Computed values

Calculations on the reaction MoO2Cl2 → MoO2Cl* + Cl* (dissociative adsorption) on clean amorphous HfO2 surface (simulation cell of area 1.19 nm²) with HSE06-D3(BJ)//r2SCAN+rVV10 (remark: one patch of a glass that a learned potential made) yield a theoretical thin-slab E_g including surface states prior to reaction of 5.28 eV, an energy of the slab's highest occupied state with respect to vacuum prior to reaction of -7.80 eV, a slab ε_LUMO referenced to the vacuum level (before reaction) of -2.52 eV and a theoretical HOMO–LUMO gap of the thin slab with adsorbed reaction products (including surface states) of 3.95 eV. With ωB97M-V//ωB97X-D3(BJ), we obtain for the gas-phase ion-pair formation e⁻ + acnac → CH3C(O)CHC(CH3)NCH2⁺ + H⁻ + e⁻ (parent molecule: the neutral radical of the 4-methylamino-3-penten-2-onato ligand) (remark: not checked against measurements) a thermochemical threshold at 0 K of 9.20 eV. With transition-state theory on rev-vdW-DF2//r2SCAN+rVV10, we obtain for the etch step (*O)2TiF2 + HF(g) + H2O(g) → (*O)TiF3 + *OH + H2O(g) (HF breaking the Ti-O back bond, with H2O as the proton's relay; once the site has reacted with 1 HF; Ti in place of the reacting Si atom; the site also has a dative bond to *OH) on α-cristobalite SiO2(101) with 4.9 single silanols per nm² (1.63 nm² cell) (remark: r2SCAN+rVV10 missed its lab check on barriers; the products lie above the transition state) a log10 k (k in s⁻¹, reaction from the adsorbed state, 25 °C) of 1.9, a log10 k (k in s⁻¹, reaction from the adsorbed state, 250 °C) of 7.1 and a log10 k (k in s⁻¹, reaction from the adsorbed state, 600 °C) of 9.8. Calculations on cyclo[C(CHCH2)CHCHCHCHCH]_ad + O_ad → cyclo[C(CHCH)CHCHCHCHCH]_ad + OH_ad on the (10-15) surface of Ru with r2SCAN+rVV10//rev-vdW-DF2 (remark: not checked against measurements) yield a surface reaction energy ΔE, each adsorbate in its own cell of 0.24 eV. Calculations on the etch step Cl(g) → Cl (on the site's own Si), with the surface's Ge-Si (the named bond) parted (the first reaction of Cl• near the Si-Ge back bond of (*Ge)(*Si)SiCl2; once the site has reacted with 1 Cl2; Ge in place of one of the site's Si neighbours) on Si(100)-(2×1), with one Cl on each dimer atom (1.18 nm² cell) with RPBE//r2SCAN+rVV10 (remark: r2SCAN+rVV10 missed its lab check on barriers; another bond may react more easily; includes the strain of a crowded layer; semilocal DFT tends to lower or remove radicals' barriers; the path was followed in a higher electronic state; the saddle may be that of another motion) yield an activation energy from the adsorbed state of 0.31 eV and a barrier height for the reverse reaction of 1.95 eV. Calculations on ZnO (P63mc) with H on 6.25% of the O sites (2.6×10²¹ cm⁻³) (periodic array of neutral dopants, at the undoped r2SCAN lattice, site symmetry 3m, no spin-orbit coupling) with r2SCAN meta-GGA (remark: not checked against measurements; another form is close in energy, and other methods may prefer it) yield an unfolded spectral weight at the Fermi wave vector k_F of 59 %, a projection of the band onto H atoms at the Fermi surface of 2.1 % and a replaced-atom character of the undoped band at the Fermi surface of 3.7 %. Calculations on Cl on O's site in bixbyite In2O3 in Ia-3 (charge +1) with r2SCAN meta-GGA yield a Bader atomic charge at a single In site (distance to defect centre: 2.4 Å) of 1.89 e, an In Bader charge averaged over 2 atoms located 2.5 Å from the center of the defect of 1.90 e, a Bader atomic charge at a single In site (distance to defect centre: 2.6 Å) of 1.90 e, a Bader atomic charge at a single O site (distance to defect centre: 2.7 Å) of -1.28 e, a Bader atomic charge at a single O site (distance to defect centre: 2.8 Å) of -1.28 e and a Bader atomic charge at a single O site (distance to defect centre: 2.9 Å) of -1.28 e. Calculations on the gas-phase dissociative electron attachment e⁻ + InH2(OEt) → InH2 + OEt⁻ with ωB97M-V//ωB97X-D3(BJ) (remark: not checked against measurements) yield a thermochemical threshold at 0 K of 1.74 eV. Calculations on a shorted BaTiO3 FeCAP (P4mm phase, (001) orientation) with SrO-terminated SrVO3(001) on both sides (TiO2-terminated film of 17 cation planes, cubic perovskite SrVO3 electrodes coherently strained to the film, sharp interfaces, monodomain) with LDA on r2SCAN+rVV10 geometries (remark: the same calculation in r2SCAN+rVV10 missed its lab check; sensitive to spin; carriers spilled into the film in r2SCAN+rVV10, so barriers and fields reflect a pinned band edge, not the interface; includes any change in the interface's bonding) yield a change in electron Schottky barrier height on polarization reversal (P away from minus toward the electrode) of 0.52 eV. With PBE0-D3(BJ)/SMD//B3LYP-D4 with no outer waters, we obtain for the aqueous conversion of [Hg(C2O4)(H2O)3] (distorted square pyramidal, singlet, ligand bound by 2 carboxyl O) to [Hg(C2HO4)(OH)] (linear, singlet, ligand bound by 1 carboxyl O, protonated at carboxyl O) (balanced by liquid water; ligand, in any protonation state: oxalate) (remark: not checked against measurements) a standard Gibbs free energy change at 25 °C of -19.1 kJ mol⁻¹. Calculations on the elementary step *SiI2N(C(CH3)(NCH3))(CH3) → *SiIN(C(CH3)(NCH3))(CH3) + *I over NiSi2(111) (Si-terminated) with harmonic transition-state theory on rev-vdW-DF2 (remark: this method missed its lab check on barriers; no saddle was found on the path) yield a log10 k_fwd (s⁻¹) at 200 °C of 13.0, a log10 k_fwd (s⁻¹) at 300 °C of 13.1, a log10 k_fwd (s⁻¹) at 400 °C of 13.1 and a base-10 logarithm of the per-site reverse rate constant in s⁻¹ at 300 °C and unit coverages of 9.5. With RPBE//rev-vdW-DF2, we obtain for an adlayer of Cp on Al/Sc-terminated Al3Sc(111) (1.16 nm² cell) (remark: not checked against measurements; at best metastable in rev-vdW-DF2; a forced packing, past saturation) an E_f per adsorbate at 4.3 nm⁻² (average, referenced to CH4(g) and H2(g)) of 7.15 eV. With LAK on r2SCAN geometries, we obtain for an In atom (bonded to 6 O; to 4 O without the defect; 2.63 Å from the defect) at interstitial H (charge +1; as a hydroxyl; nearest metals Zn at 2.6 Å, In at 2.6 Å, In at 2.7 Å, Ga at 3.3 Å and Ga at 3.6 Å) in amorphous InGaZnO4 of low density (4.75 g/cm³) (remark: such values missed their lab check, which had only other elements; a learned potential made the glass; includes a lasting rearrangement of the glass) a QCC C_Q for In-115 of -158 MHz. With PBEsol on r2SCAN geometries, we obtain for interstitial H (2.2 Å into the monoclinic HfO2(010) from the electrode's outer plane; nearest its centre are H at 0.0 Å, O at 1.0 Å and O at 2.0 Å) in a stack of monoclinic HfO2(010) between TiN(001) electrodes with 3.7 more O per nm² (remark: atoms' shifts narrowly missed their lab check; one small model of the interface) a defect-induced N 1s BE shift in the initial-state approximation (one atom, 2.7 Å from the defect center) of 0.07 eV, a defect-induced Hf 4f BE shift in the initial-state approximation (one atom, 2.8 Å from the defect center) of -0.06 eV, a defect-induced N 1s BE shift in the initial-state approximation (one atom, 2.9 Å from the defect center) of 0.07 eV, a defect-induced Ti 2p BE shift in the initial-state approximation (one atom, 2.9 Å from the defect center) of -0.06 eV, a defect-induced Hf 4f BE shift in the initial-state approximation (one atom, 3.1 Å from the defect center) of -0.06 eV and a defect-induced O 1s BE shift in the initial-state approximation (one atom, 3.2 Å from the defect center) of -0.03 eV. Calculations on near-interfacial V_O defect with one F atom added, a-Al2O3 on a-InGaZn4O7 (1.0 angstroms inside the InGaZn4O7 (amorphous) from interface 1) with HSE06 hybrid DFT (remark: one site in one model; shallow levels aren't counted) yield a stable charge state across the a-InGaZn4O7 band gap of 1 e. Calculations on gaseous TiEt (name: ethyltitanium) with ωB97M-V//ωB97X-D3(BJ) yield a multiplicity of the electronic ground state of 4. With r2SCAN meta-GGA, we obtain for an In atom (neighbours O at 2.09, 2.09, 2.14, 2.25 and 2.41 Å; nearest metal Ga at 3.13 Å; 4.89 Å from the defect) at an O vacancy (charge +1; the missing O was bonded to 3 Ga; nearest metals Ga at 1.8 Å, Ga at 2.0 Å, Ga at 2.2 Å, Zn at 2.9 Å and Ga at 2.9 Å) in amorphous In-Ga-Zn oxide (In:Ga:Zn = 1:4:1) (remark: not checked against measurements; a learned potential made the glass; it may ionize in a larger cell; this method's Ga and In couplings were 30 to 70% too small in two measured radicals; the isotropic part lacks core polarization; this form is never the stable one in HSE06) a ¹¹⁵In isotropic hyperfine coupling constant of 108 MHz, a smallest-magnitude principal value of the ¹¹⁵In hyperfine tensor of 108 MHz, a middle eigenvalue of the In-115 hyperfine matrix (ordered by magnitude) of 108 MHz and a ¹¹⁵In hyperfine coupling tensor principal component (largest in magnitude) of 109 MHz. Calculations on the reaction MoCl5 → MoCl4* + Cl* at a full inhibitor layer of iodoethane (bound by EtI + H* → C2H5* + HI; 4.5 per nm²), less one molecule per cell, on amorphous Al2O3 with 7.2 OH per nm² (1.11 nm² cell) with rev-vdW-DF2//r2SCAN+rVV10 (remark: not checked against measurements; a higher saddle may lie on the way; an unconfirmed saddle; one patch of a glass that a learned potential made; the slab has a lower form) yield a TS energy relative to separated reactants of -0.17 eV, an activation barrier from the adsorbed state of 0.44 eV and a TS energy on the inhibited surface relative to that on the uninhibited surface, each at its best site of 1.24 eV. Calculations on Ru in an interstitial position (Ru_i) in aluminum antimonide (AlSb) in F-43m with HSE06 hybrid DFT (remark: a lower state may be missing; spin-orbit coupling matters here, and is left out; less sure for a partly filled d or f shell; a charge may not be stable; this method missed its lab check) yield an ε(0/-2) − E_v of 1.53 eV and an E_c − ε(0/-2) of 0.22 eV. With RPBE + Boltzmann transport, we obtain for Li in Im-3m a resistivity due to electron-phonon scattering at 295 K of 10.3 μΩ·cm, a resistivity due to electron-phonon scattering at 373 K of 13.3 μΩ·cm and a resistivity due to electron-phonon scattering at 673 K of 24.3 μΩ·cm. Calculations on Si in bcc Mo at the Σ = 3 symmetric tilt boundary, GB plane (111), rotation axis [1-10] (solute at its minimum-energy site, area per solute 0.69 nm²) with r2SCAN meta-GGA yield a distance between the silicon solute and its closest molybdenum neighbor of 2.43 Å, a Si solute charge from Bader analysis of -0.66 e and a Voronoi volume V_V of solute Si of 14.7 Å^3. Calculations on Be17Zr2 in R-3m (r²SCAN geometry) with r2SCAN + Boltzmann transport with a constant mean free path (remark: not checked against measurements) yield a transverse orbital magnetoresistance ratio averaged over three axes for field times mean free path of 100 T nm of 3.3 %, a transverse orbital magnetoresistance ratio averaged over three axes for field times mean free path of 1000 T nm of 67 %, an orbital Δρ_∥/ρ_0 averaged over three axes at Bℓ = 100 T·nm of 2.0 % and an orbital Δρ_∥/ρ_0 averaged over three axes at Bℓ = 1000 T·nm of 30 %. Calculations on NH* + O* → OH* + N* on the silicon-terminated (10-12) surface of TaSi2 with rev-vdW-DF2 yield a TS N···H distance (bond cleavage) of 1.40 Å, a length of the forming H-O bond in the transition state of 1.17 Å, a magnitude of the TS imaginary frequency with the slab atoms held fixed of 1214 1/cm, a net Bader charge of the adsorbate at the transition state of -2.59 e and a zero-point energy contribution to the forward activation barrier of -0.13 eV. Calculations on rutile TiO2 with 1 Al_Ti and 1 H_i per 8-f.u. cell (lowest-energy configuration found, (110) film under -2% biaxial strain, space group P1, ideal rutile axes with a ≤ b, single domain, constant strain, 0 K) with DFT (PBEsol) (remark: the same calculation in r2SCAN+rVV10 missed its lab check; the cell is polar, so this may be a frozen ferroelectric's response; undoped rutile TiO2 comes out much too soft) yield a mean static relative permittivity of 54.2, a static k value in the film thickness direction of 59.1, a static κ along the a axis of 47.2, an ε_b(0) of 56.4 and a c-axis static dielectric constant of 59.0.